Simulation summary

formula & system & method & remark & core-level N 1s binding energy (from the Fermi level, calibrated to one measured line) [eV] \\
\hline
bare Mo(110) surface & N atom (in C2H6N; bonded to 2 C, and to 2 Mo of the surface) of the adsorbed product of the step Ta(NMe2)5 → Ta(NMe2)4* + NMe2*, coverage 0.89 × 10¹⁴ cm⁻² & RPBE ΔSCF on r²SCAN+rVV10 geometries & its lab check passed, but had no case like this; the product may have lower forms & 398.62 \\